First-principles data

Task: estimate the RPBE-D3//r2SCAN+rVV10 result for EtNH2 adsorbed on α-quartz SiO2(0001) with 9.7 geminal silanols per nm² (coverage 0.70 per nm², intact) (remark: the same calculation in r2SCAN+rVV10 missed its lab check).
Answer: E_slab+ads − E_slab − E_ads,free -0.70 eV

Q: What does r2SCAN+rVV10 give for the band of the Si-N stretch of NH2 bonded to Si (mixed with the motion of the slab's own bonds; one mode per cell) at the reacting site after the step N-H* + Hf(NEtMe)4 → N-Hf(NEtMe)3* + HNEtMe on β-Si3N4(0001) with 6.0 NH2 and 6.0 NH per nm² (1.5 nm² cell) (remark: not checked against measurements; the product may have lower forms)?
A: The IR intensity per cell with the field normal to the surface is 0.1 km/mol.

Q: What does transition-state theory on r2SCAN+rVV10 give for the reaction TiCl4 → TiCl3* + Cl* at a full inhibitor layer of acetylacetone (enol) (bound by Hacac → C5H7O2* + ½ H2; 2.5 per nm²) on bare Ru(0001) (1.57 nm² cell, gas at 10 Pa) (remark: not checked against measurements; from a constrained structure, not a true saddle; other bonds change too; the inhibitors move aside, over an unknown barrier; the top may be a constrained point on the way into the layer; with estimated vibrations)?
A: The log10 A (s⁻¹), reaction from the adsorbed state, 250 °C is 12.1 and the decadic logarithm of the rate coefficient in s⁻¹ for reaction out of the adsorbed state at 250 °C is 9.5.

Q: What does r2SCAN+rVV10 give for one Se atom on defective freestanding ML h-BN (single V_B) (at the transition state for passing through)?
A: The frozen-sheet ν̃_harm of the highest guest mode is 363 1/cm, the 2nd highest harmonic wavenumber of the guest with the sheet frozen is 326 1/cm and the harmonic wavenumber of the guest with the sheet held still (3rd highest mode, negative if imaginary) is -314 cm-1.

Task: estimate the PBEsol on HSE06 geometries result for a Mn dopant on a Hf site in monoclinic hafnium oxide (charge 0, spin 3/2, about C1 symmetry, nucleus: Hf with 7 O at 2.05 to 2.27 Å, 3.29 Å from the atom with the most spin).
Answer: spin-up minus spin-down electron count in the atom's Voronoi cell 0.006 electrons

Q: What does RPBE//rev-vdW-DF2 give for SiCl₃I* → SiCl₂I* + Cl* on the Si-terminated CoSi₂(111) surface?
A: The apparent activation barrier, referenced to the gas-phase reactant is 1.64 eV.

Task: estimate the RPBE + Boltzmann transport result for AuCd-type IrMo (remark: the same calculation in r2SCAN missed its lab check; the phonons aren't converged).
Answer: ρph along the a axis at 295 K 11.4 micro-ohm cm, electron-phonon resistivity at 295 K along [010] 11.6 micro-ohm cm, phonon-limited electrical resistivity along c at 295 K 11.9 micro-ohm cm and directionally averaged electron-phonon resistivity at 295 K 11.7 micro-ohm cm

Q: What does LAK + Landauer transport give for Ag at the Σ27 (115)[1-10] symmetric tilt grain boundary in fcc Cu (substituting for Cu, 3.01 solute atoms per nm²) (remark: the same calculation in r2SCAN missed its lab check on pure metals' clean boundaries; may depend on the cell's size; may not be converged)?
A: The added area-specific resistance vs. the undoped boundary is 0.019 fΩ m², the area-normalized resistance is 0.143 fΩ m², the average reflection probability R is 13.9 % and the area-normalised Landauer conductance, G/A is 0.9707 ×10¹⁵ S/m².

Q: What does harmonic transition-state theory on optB88-vdW//rev-vdW-DF2 give for the reaction Mo(CH2CHCH2)Cp(CO)2* → Mo(cyclo[CCHCHCHCH])(CH2CHCH2)(CO)2* + H* on Mo(110) (remark: the same calculation in rev-vdW-DF2 missed its lab check on barriers; it probably has a faster way to split)?
A: The 200 °C forward rate constant, log10(k/s⁻¹) is 3.2, the 300 °C forward rate constant, log10(k/s⁻¹) is 4.9, the 400 °C forward rate constant, log10(k/s⁻¹) is 6.0, the 300 °C reverse rate constant per site at unit coverages, log10(k/s⁻¹) is -3.1 and the log10 of the reactive sticking coefficient at 300 °C is 0.0.

Task: estimate the LAK on r2SCAN geometries result for an O atom (bonded to 1 In and 2 Ga; 3.40 Å from the defect) at an O vacancy holding two H (charge +2; as one H on metal and a hydroxyl; the missing O was bonded to 2 Ga and 1 Zn; nearest metals Ga at 1.9 Å, Ga at 1.9 Å, Zn at 2.6 Å, In at 3.6 Å and Ga at 3.8 Å) in low-density a-InGaZnO₄ (ρ = 5.24 g/cm³) (remark: such values missed their lab check; a learned potential made the glass).
Answer: ¹⁷O quadrupolar coupling constant C_Q 2.87 MHz

Task: estimate the PBEsol (partly with r2SCAN force constants) + T-matrix and Boltzmann transport result for a Rh dopant on a Si site in beta-silicon carbide (charge +1, no free-carrier scattering, 1e20 defects/cm³) (remark: the same calculation in r2SCAN missed its lab check on dopants that give free carriers; the defect's scattering is probably a little low; may not be converged in the phonon mesh; from a small supercell, whose images affect the defect strongly).
Answer: lattice thermal conductivity at 300 K with a boundary scattering length of 20 nm 29.7 W m⁻¹ K⁻¹, lattice thermal conductivity at 300 K with a boundary scattering length of 100 nm 64.7 W m⁻¹ K⁻¹ and lattice thermal conductivity at 300 K with a boundary scattering length of 1000 nm 104 W m⁻¹ K⁻¹

Q: What does PBE0-D3(BJ) on r2SCAN+rVV10 geometries give for one N2 molecule in amorphous SiO2 with one OH group to six Si (modelled as Si36O75H6) (at one cell's lowest site, centred 3.23 Å from the nearest atom of the undisturbed glass, closest contact N to O 3.16 Å) (remark: not checked against measurements; the glass is a bond-switching model)?
A: The E_sol (vs. free gas, < 0 if bound) is -0.32 eV.

Q: What does PBE0-D3(BJ)/SMD//B3LYP-D4 with no outer waters and a literature proton hydration energy give for the dissociation of [CdCl(H₂O)₅]⁺ into [CdCl(OH)(H₂O)₃], H₂O and H⁺ in water (remark: the same calculation in ωB97M-V/SMD missed its lab check; the method's mean absolute error on like measurements is 4.1 log units)?
A: The −log₁₀ Ka (T = 25 °C) is 11.1.

Q: What does r2SCAN-D4//ωB97X-D3(BJ) give for the gas-phase dissociation CoH(CO)2 → Co(CO)2 + H (remark: not checked against measurements; the double hybrid and the other functionals disagree)?
A: The D_0 is 2.19 eV.

Task: estimate the r2SCAN with spin–orbit coupling result for lanthanum hexaboride (LaB₆) (Pm3̄m, no. 221) (r2SCAN structure).
Answer: Sharvin conductance per unit area through the (001) plane 0.475 ×10¹⁵ S/m², Sharvin conductance per unit area through the (110) plane 0.441 ×10¹⁵ S/m² and Sharvin conductance per unit area through the (111) plane 0.451 ×10¹⁵ S/m²

Q: What does rev-vdW-DF2 give for breakdown of CH₂C(O)CC(CH)O already adsorbed on iridium (211) into CH₂C(O)CCO* and CH* (remark: not checked against measurements)?
A: The reaction energy for separately adsorbed reactants and products is -0.09 eV.